Simulation summary

Q: What does r2SCAN+rVV10 give for NbSnPtS6 (space group #156) (under 4 GPa)?
A: The dilatation ΔV/V is -8.043 %.

Task: estimate the DFT (PBEsol) result for Tl4MnSnF12 (space group R-3m) (at 8 GPa).
Answer: dilatation ΔV/V -18.35 %

Task: estimate the r2SCAN+rVV10 result for SiBi4Te7 (space group #164) (under 4 GPa).
Answer: dilatation ΔV/V -8.775 %

Task: estimate the r2SCAN+rVV10 result for In2ZrCl6 (space group #162) (under 1.5 GPa).
Answer: dilatation ΔV/V -8.951 %

Q: What does hybrid DFT (HSE06) give for MgPb4SSe4 (space group #87) (under 3 GPa)?
A: The dilatation ΔV/V is -5.083 %.

Q: What does hybrid DFT (HSE06) give for Na3AlF6 (space group #139) (under 5 GPa)?
A: The dilatation ΔV/V is -9.668 %.

Q: What does r2SCAN+rVV10 give for Si9C7 (space group R3m) (at 2 GPa)?
A: The dilatation ΔV/V is -1.698 %.

Task: estimate the DFT (r2SCAN) result for NiBiNO (space group #129) (under 12 GPa).
Answer: dilatation ΔV/V -8.665 %

Task: estimate the DFT (r2SCAN) result for Au5Zn3 (space group P4/mmm) (at 5 GPa).
Answer: dilatation ΔV/V -3.296 %

Q: What does r2SCAN+D3(BJ) give for CS14 (space group R-3m) (at 4.5 GPa)?
A: The dilatation ΔV/V is -18.57 %.

Task: estimate the DFT (r2SCAN) result for ordered Ge2.5Si2.5C2 (space group #160) (under 4 GPa).
Answer: dilatation ΔV/V -4.070 %

Task: estimate the hybrid DFT (HSE06) result for Yb2O2S (space group #164) (under 3 GPa).
Answer: dilatation ΔV/V -2.041 %

Task: estimate the DFT (r2SCAN) result for NbWCN (space group P3m1) (at 12 GPa).
Answer: dilatation ΔV/V -3.382 %

Q: What does DFT (r2SCAN) give for Pd2Si (space group #194) (under 20 GPa)?
A: The dilatation ΔV/V is -8.441 %.

Q: What does DFT (r2SCAN) give for Ag3Zn2F7 (space group #139) (under 16 GPa)?
A: The dilatation ΔV/V is -12.50 %.

Q: What does HSE06+D3 give for CS2 (space group P42/mnm) (at 6 GPa)?
A: The dilatation ΔV/V is -37.65 %.